DFT results

DD-r2SCAN gives H in an interstitial position neighboring a N dopant on a C site (H_i–N_C) in 4H-SiC [P63mc, no. 186] (on the quasi-cubic site of C, net spin 1 μB at charge +1 and 0 μB at charge 0) (remark: one charge is never the lowest (negative U); such values missed their lab check) an emission bandwidth at 0 K for electron capture by a center of charge +1 of 0.59 eV.
HISS gives a vacancy of Ge next to interstitial F in zinc-blende SiGe [F-43m] (an ordered alloy, net spin 2 μB at charge -1 and 1 μB at charge -2) (remark: the spin is unsure; such values missed their lab check) an emission FWHM at 0 K for hole capture in charge state -2 of 0.10 eV.